Computed values

At the r2SCAN, with a whole hole level, Cs2PtF6 (P-3m1) (element: F, hole: whole) shows an energy of the first inflection in the fluorine K-edge XANES in the full core-hole (FCH) approximation of 683.9 eV, an energy of the first absorption maximum at the fluorine K edge in the full-core-hole (FCH) approximation of 684.3 eV, a full-core-hole (FCH) F 1s photoabsorption cross section at the lowest-energy peak of 0.678 Mb and a position of the most intense feature in the fluorine K-edge spectrum calculated with a full 1s hole of 684.3 eV.